Calculated properties

compound	space group	method	computed energy gap [eV]
IrOTe	P3m1	r2SCAN+rVV10	0.00